Computed values

PBEsol predicts that ordered AlP<sub>0.5</sub>Sb<sub>0.5</sub> (P-4m2) has an average volume per atom of 24.6 Å³ per atom.
PET-OMAD-S (machine-learned potential) gives CuGeP2 (I-42d) an average volume per atom of 18.3 Å³ per atom.